compound  case  functional  I 5p character of the orbital vacated on vertical ionization [%]  Pt 5d character of the orbital vacated on vertical ionization [%]  RMS radius of the vertically ionized orbital [Å]
gaseous PtI4  name: platinum tetraiodide  ωB97M-V//ωB97X-D3(BJ)  90  10  2.8